compound & symmetry & case & method & result & experimental value \\
\hline
rutile (titanium dioxide) & - & (0 0 1) face, 7.4 Å film & PW91 & γ$_{surf}$ 1.66 J m-2 & TiO2 (rutile, P42/mnm): mean surface energy = 2.2 J/m² (surface enthalpy) \\
Ga3AlSbPAs2 & Pm & - & optB88-vdW & V/N 24.5 Å³/atom & - \\